First-principles data

## ZrPt8 (I4/mmm)
r2SCAN results
bulk modulus: 254 GPa

## Ra3Ru2O9 (R-3c)
HSE06 results
calculated band gap: 1.02 eV